DFT results

Formula, Symmetry, Theory, Result
KCu3O2(AsO4)2, C2/m, DFT-HSE06, max abs(m) in Cu atomic spheres 0.74 Bohr magnetons; max abs(m) in O atomic spheres 0.41 Bohr magnetons
monoclinic MnF₄, P2₁/c, DFT-HSE06, max abs(m) in Mn atomic spheres 2.40 Bohr magnetons
monoclinic VOF, P2₁/c, DFT-HSE06, max abs(m) in V atomic spheres 1.50 Bohr magnetons
Sc3Br7Cl, Cm, DFT-HSE06, max abs(m) in Sc atomic spheres 0.27 Bohr magnetons
monoclinic Sr₆CaMn₄O₁₃, P2₁, DFT-HSE06, max abs(m) in Mn atomic spheres 3.11 Bohr magnetons
monoclinic RbCuRhCl₆, C2, DFT-HSE06, max abs(m) in Cu atomic spheres 0.69 Bohr magnetons
tetragonal AgBeCl₄, I4̄, DFT-HSE06, max abs(m) in Ag atomic spheres 0.41 Bohr magnetons
RbPbMnBr5, C2/c, DFT-HSE06, max abs(m) in Mn atomic spheres 4.43 Bohr magnetons
rhombohedral NiI₃, R3̄, DFT-HSE06, max abs(m) in Ni atomic spheres 1.44 Bohr magnetons
monoclinic ZnCrO₃, C2/c, DFT-HSE06, max abs(m) in Cr atomic spheres 1.71 Bohr magnetons
LiTi3O6, Cm, DFT-HSE06, max abs(m) in Ti atomic spheres 0.65 Bohr magnetons
orthorhombic LiTlCo₂F₈, Cmmm, DFT-HSE06, max abs(m) in Co atomic spheres 2.64 Bohr magnetons
trigonal KCdRuCl₆, P312, DFT-HSE06, max abs(m) in Ru atomic spheres 0.77 Bohr magnetons
orthorhombic Ba₅Bi₂Sb, Pbam, DFT-HSE06, max abs(m) in Ba atomic spheres 0.12 Bohr magnetons
monoclinic Ca₂CoVO₆, P2₁/m, DFT-HSE06, max abs(m) in Co atomic spheres 3.01 Bohr magnetons
Ag2CrF6, P42/mnm, DFT-HSE06, max abs(m) in Cr atomic spheres 2.34 Bohr magnetons; max abs(m) in Ag atomic spheres 0.32 Bohr magnetons